Computed values

We ran LDA on Pb₆S₅Se (No. 12) (remark: doubtful: it includes the strain energy of another functional's geometry) and found that its formation energy from the elements is -0.58 eV/atom.

When Si2ZrTiO8 (Cmm2) is calculated with HSE, the calculated lowest direct bandgap is 3.652 eV.

When Si4C3Ge (P-43m) (at 4 GPa) is calculated with r²SCAN, the near-Fermi-level density of states (DOS, window half-width ≈ 0.2 eV) is 0.120 states/eV per atom.

We ran GGA-PBEsol on LaLu₂Zn (No. 99) and found that its lowest optical phonon frequency at Γ (imaginary shown as negative) is 72.51 1/cm, its phonon-induced electrical resistivity parallel to the basal plane at 300 K is 47.44 micro-ohm cm, its e-ph resistivity at 300 K (I ∥ c) is 102.2 micro-ohm cm, its electron-phonon coupling constant λ is 0.511 and its electron mean free path λ (300 K) is 2.982 nm.

When MgCd₃STe₃ (No. 6) is calculated with GGA-PBEsol, the V/N is 31.3 Å³ per atom.

We ran PBEsol+D3(BJ) on Sr₂La₂Ag₂Se₅S (No. 12) and found that its mh* (harmonic average over directions) is 0.401 m_0.

When TiZn₂Si (No. 123) (+2% (001) biaxial strain) is calculated with HSE, the near-Fermi-level density of states (DOS, window half-width ≈ 0.2 eV) is 0.211 states/eV per atom, the Fermi-surface average of vF is 8.446 10⁵ m/s, the strain energy is 9.878 meV/atom and the average in-plane stress (tensile positive) is 5.287 GPa.

When K₄SiGeSb₄ (No. 23) is calculated with GGA-PBEsol, the mh* (harmonic average over directions) is 0.559 m_0, the arithmetic mean of the Voigt and Reuss shear moduli is 6.06 GPa, the E_VRH is 16.31 GPa, the Poisson's ratio (Voigt–Reuss–Hill average) is 0.346 and the vL (polycrystal) is 2.726 km s⁻¹.

When KAgC₂ (No. 123) (-0.75% (110) biaxial strain) is calculated with rMS-RPBEl, the strain energy is 1.445 meV/atom and the average in-plane stress (tensile positive) is -1.111 GPa.

We ran GGA-PBEsol on Zr₃TiN (No. 221) and found that its V/N is 17.6 Å³ per atom.

We ran LDA on TiCo₃B (No. 221) (remark: doubtful: the average over energy may be far from the value at the Fermi level itself, and can even change the other way) and found that its near-Fermi-level density of states (DOS, window half-width ≈ 0.2 eV) is 0.285 states/eV per atom.

We ran r²SCAN on BaCaAu2P2 (P-3m1) and found that its formation energy from the elements is -1.03 eV/atom.

When PbCdSSe (P3m1) is calculated with r²SCAN (remark: doubtful), the κL along the c axis at 300 K is 1.967 W m⁻¹ K⁻¹.

We ran PET-OMAD-S (machine-learned potential) on Ca₃Hf₂ZrBi₆ (No. 12) and found that its formation energy from the elements is -0.54 eV/atom.

When SrNi₂Si₂ (No. 139) (-1.2% (001) biaxial strain) is calculated with MS0, the V/N is 16.5 Å³ per atom.

We ran SevenNet-0 (machine-learned potential) on Cu3BiSe4 (I-42m) and found that its elastic stiffness c44 is 8.71 GPa, its Poisson's ratio (Voigt–Reuss–Hill average) is 0.431, its vL (polycrystal) is 3.205 km s⁻¹, its transverse acoustic velocity vT in polycrystalline form is 1.117 km s⁻¹ and its Debye temperature from elastic constants is 130.8 K.